First-principles data

Compound, System, Method, Remark, Result
amorphous oxide with a metal composition of In:Ga:Zn = 1:2:1, "18 Zn atoms, defect-free, quenched sample 1", r2SCAN, not checked against measurements; a learned potential made the glass, mean initial-state Zn 1s BE shift of the 12 atoms with 4 O nearest neighbors (vs. the overall Zn mean) 0.03 eV; mean initial-state Zn 1s BE shift of the 6 atoms with 5 O nearest neighbors (vs. the overall Zn mean) -0.07 eV
amorphous oxide of In and Zn in the atomic ratio 1:2, "48 Zn atoms, defect-free, quenched sample 1", r2SCAN, not checked against measurements; a learned potential made the glass, mean initial-state Zn 1s BE shift of the 39 atoms with 4 O nearest neighbors (vs. the overall Zn mean) 0.03 eV; mean initial-state Zn 1s BE shift of the 8 atoms with 5 O nearest neighbors (vs. the overall Zn mean) -0.19 eV
amorphous oxide with a metal composition of In:Ga:Zn = 4:2:3, "24 Zn atoms, defect-free, quenched sample 4", r2SCAN, not checked against measurements; a learned potential made the glass, mean initial-state Zn 1s BE shift of the 20 atoms with 4 O nearest neighbors (vs. the overall Zn mean) 0.06 eV; mean initial-state Zn 1s BE shift of the 4 atoms with 5 O nearest neighbors (vs. the overall Zn mean) -0.29 eV
amorphous In-Ga-Zn oxide (In:Ga:Zn = 3:2:1), "12 Zn atoms, defect-free, quenched sample 1", r2SCAN, not checked against measurements; a learned potential made the glass, mean initial-state Zn 1s BE shift of the 8 atoms with 4 O nearest neighbors (vs. the overall Zn mean) 0.03 eV; mean initial-state Zn 1s BE shift of the 4 atoms with 5 O nearest neighbors (vs. the overall Zn mean) -0.06 eV
amorphous In-Zn oxide (In:Zn = 1:5), "60 Zn atoms, defect-free, quenched sample 2", r2SCAN, not checked against measurements; a learned potential made the glass, mean initial-state Zn 1s BE shift of the 47 atoms with 4 O nearest neighbors (vs. the overall Zn mean) 0.04 eV; mean initial-state Zn 1s BE shift of the 12 atoms with 5 O nearest neighbors (vs. the overall Zn mean) -0.23 eV
low-density a-InGaZnO4 model with ρ = 4.75 g·cm⁻³, "24 Zn atoms, defect-free, quenched sample 8", r2SCAN, not checked against measurements; a learned potential made the glass, mean initial-state Zn 1s BE shift of the 5 atoms with 3 O nearest neighbors (vs. the overall Zn mean) 0.55 eV; mean initial-state Zn 1s BE shift of the 17 atoms with 4 O nearest neighbors (vs. the overall Zn mean) -0.15 eV
amorphous oxide of Ga and Zn in the atomic ratio 2:1, "24 Zn atoms, defect-free, quenched sample 1", r2SCAN, not checked against measurements; a learned potential made the glass, mean initial-state Zn 1s BE shift of the 18 atoms with 4 O nearest neighbors (vs. the overall Zn mean) -0.05 eV; mean initial-state Zn 1s BE shift of the 4 atoms with 5 O nearest neighbors (vs. the overall Zn mean) 0.08 eV
amorphous In-Ga-Zn oxide (In:Ga:Zn = 1:4:1), "12 Zn atoms, defect-free, quenched sample 1", r2SCAN, not checked against measurements; a learned potential made the glass, mean initial-state Zn 1s BE shift of the 9 atoms with 4 O nearest neighbors (vs. the overall Zn mean) -0.04 eV; mean initial-state Zn 1s BE shift of the 3 atoms with 5 O nearest neighbors (vs. the overall Zn mean) 0.12 eV